With MACE-MPA-0 (machine-learned potential), we obtain for Pd-site Pt (next to 4 Pd and 8 V) in Pd3V2 (No. 139) (substituted fraction x = 1/15) a substitution energy of -0.79 eV.
With r2SCAN+rVV10, we obtain for a neutral Pd vacancy in Sr2PdAl (R3m) (28-atom cell, from the pure elements) (remark: doubtful: it includes the strain energy of another functional's geometry) a defect formation energy of 2.19 eV.
Calculations on a neutral Te vacancy defect (next to 3 Cu and 1 Ta) in VTaCu6Te8 (No. 115) (32 atoms/cell) with HSE06 yield a theoretical widest gap near the Fermi level of 1.347 eV and a theoretical gap between filled and empty levels of 1.347 eV.
Calculations on the In5P2As3(100) surface (No. 119) (6.4 Å thick film) with HISS yield an electron affinity of 4.37 eV.
With SevenNet-l3i5 (machine-learned potential), we obtain for a neutral Ga-on-Mg antisite defect in Ga2Au4Mg2Sr3 (No. 164) (33-atom supercell, referenced to the pure elements) a defect formation energy of 0.20 eV.
Calculations on a neutral Pt vacancy in Sc3RuPt2 (P4/mmm) (24-atom cell) with r2SCAN yield a density of states within about 0.4 eV of the Fermi level of 0.472 states/eV per atom.
With PBEsol, we obtain for MoCuO4 (No. 63) an elastic Debye temperature of 366.8 K.
Calculations on Al6Cu2Ir5Co (No. 6) with r2SCAN yield a net moment of 0.18 μB per atom.